- PtSeTe in C2/m, no. 12, Sb replacing Te (SbTe), 1/12 substitution: r2SCAN meta-GGA (remark: doubtful: it includes the strain energy of another functional's geometry) substitution energy -0.06 eV
- Zr₇C₂N₅ in P-1, no. 2, S replacing N (SN) (site 1 of 3), 1/10 substitution: r2SCAN meta-GGA substitution energy 1.85 eV
- TaPO₅ in P4/nmm, no. 129, Ge replacing P (GeP), 1/8 substitution: r²SCAN+D3(BJ) substitution energy 5.23 eV
- VMo₂TaS₈ in Pmm2, no. 25, Cr replacing Mo (Cr_{Mo}) (site 2 of 2), 1/4 substitution: SevenNet-l3i5 (machine-learned potential) (remark: doubtful: it includes the strain energy of another functional's geometry) substitution energy 1.10 eV
- Zn₂AlTe₄ in P-42m, no. 111, Ni replacing Zn (NiZn), 1/8 substitution: DFT-LDA substitution energy 1.09 eV
- NaAuGe in Imm2, no. 44, Zn replacing Au (ZnAu), 1/8 substitution: r²SCAN+SOC (remark: doubtful: it includes the strain energy of another functional's geometry) substitution energy 0.37 eV
- TiMo₂Si₂C₅ in P3m1, no. 156, Ga replacing Si (GaSi) (site 1 of 2), 1/8 substitution: GGA-PBEsol (remark: doubtful: the cell isn't fully relaxed) substitution energy 1.41 eV
- ordered Al₂CS₀.₅Se₀.₅ in I-4, no. 82, Cl replacing Se (ClSe), 1/8 substitution: SevenNet-0 (machine-learned potential) substitution energy -0.83 eV
- stannite Cu₂CdSnTe₄, I replacing Te (ITe), 1/16 substitution: WC (remark: doubtful: it includes the strain energy of another functional's geometry) substitution energy -0.10 eV
- Fe₃Ge in Pm-3m, no. 221, Pb replacing Ge (PbGe), 1/8 substitution: r2SCAN meta-GGA substitution energy 2.10 eV
- LiNiPO₄ (lithium nickel phosphate) in Cmcm, no. 63, Sb replacing P (SbP), 1/6 substitution: r2SCAN meta-GGA (remark: doubtful: two programs disagree under PBEsol) substitution energy 5.49 eV
- TiRhAs in P31m, W substituting for Ti, 1 in 9: r2SCAN meta-GGA substitution energy 2.71 eV
- Cu₂CdSiSSe₃ in Cm, no. 8, Te replacing S (TeS), 1/4 substitution: PET-OMAD-S+D3(BJ) (machine-learned potential) substitution energy 1.30 eV
- Li₂NbO₃ in C2/m, no. 12, In replacing Nb (InNb), 1/6 substitution: r2SCAN meta-GGA substitution energy 2.69 eV
- Ta₃Sn in Pm-3n, no. 223, Cu replacing Ta (CuTa), 1/24 substitution: GGA-PBEsol substitution energy 0.71 eV
- ordered Sc₀.₂In₀.₈N in Cm, no. 8, Sn replacing In (SnIn) (site 4 of 4), 1/12 substitution: PET-OMat-S+D3(BJ) (machine-learned potential) substitution energy -0.15 eV